Calculated properties

| formula | system | theory | remark | net spin moment (charge state -1) [μB] | length of the O atom's shortest bond, to La (charge state -1) [Å] | intrinsic atomic orbital (IAO) charge of the O atom (charge state -1) [e] | largest Hirshfeld spin of one atom, on O (charge state -1) [μB] |
|---|---|---|---|---|---|---|---|
| oxygen interstitial close to the amorphous La2O3/amorphous SiO2 interface | on the a-La2O3 side, 1.8 Å from interface 1, bonds to La: 4 at charge +2, 4 at charge -2 | HSE06 | one site in one model; the defect moves or rebonds away from this site | 1 | 2.301 | -0.73 | 0.47 |